crystal	system	theory	remark	result
bare TiN(100) surface	Si atom (bonded to 3 H and Si) of intact adsorbed Si2H6, coverage 0.86 per nm²	r2SCAN+rVV10	-	shortest Si–H bond length 1.49 angstrom; distance from Si to its farthest bonded H neighbor 1.51 angstrom; Si–Si bond length 2.34 angstrom; perpendicular height above the outermost heavy atom of the adsorbate-free substrate 3.1 angstrom
bare Ge(100) p(2×2) surface with tilted dimers	Si atom (in H8NSi3; bonded to 3 H and N; Si-N 1.72 Å) of reacted trisilylamine (split into H8NSi3 (on Ge) and H (on Ge)), coverage 0.78 per nm²	r2SCAN+rVV10	other products may be lower	shortest Si–H bond length 1.48 angstrom; distance from Si to its farthest bonded H neighbor 1.54 angstrom; perpendicular height above the outermost heavy atom of the adsorbate-free substrate 2.1 angstrom
clean (0001) face of Al2O3 in the alpha phase	Si atom (bonded to 2 H and 2 I, and to O of the surface) of intact adsorbed SiH2I2, coverage 0.73 per nm²	r2SCAN+rVV10	at best metastable, as a reacted form is lower	shortest Si–H bond length 1.54 angstrom; distance from Si to its farthest bonded H neighbor 1.64 angstrom; shortest Si–I bond length 2.48 angstrom; distance from Si to its farthest bonded I neighbor 2.62 angstrom; Si–O bond length to the surface 1.69 angstrom; perpendicular height above the outermost heavy atom of the adsorbate-free substrate 1.8 angstrom
bare MgO(100) surface	Si atom (bonded to 3 H and N, and to O of the surface) of intact adsorbed trisilylamine, coverage 0.71 per nm²	r2SCAN+rVV10	at best metastable, as a reacted form is lower	shortest Si–H bond length 1.54 angstrom; distance from Si to its farthest bonded H neighbor 1.56 angstrom; Si-N bond distance 1.82 angstrom; Si–O bond length to the surface 1.70 angstrom; perpendicular height above the outermost heavy atom of the adsorbate-free substrate 1.8 angstrom